PET-OMat-S (machine-learned potential) run on In4Al3P3As4 in R3m, -0.5% biaxial strain in the (0001) plane finished: volume per atom = 25.4 A^3/atom
DFT (r2SCAN) run on Al2GaNSb2 in No. 156 finished: formation energy per atom = 0.03 eV/atom
PBE0 run on zinc-blende GeSi finished: calculated direct band gap = 3.268 eV
DFT-PBEsol run on In2Pt3 in No. 194, uniaxially strained by -0.75% along [0001] finished: elastic strain energy = 0.674 meV atom⁻¹, σ_uniaxial (tensile > 0) = -1.541 GPa